Computed values

BaCoS2 (I-42d)
functional: r²SCAN linear response, mean field
mean-field Néel temperature by linear response: 338 K

MnKAs (P4/nmm, No. 129), transition: Néel
functional: r²SCAN linear response, mean field
mean-field Néel temperature by linear response: 1054 K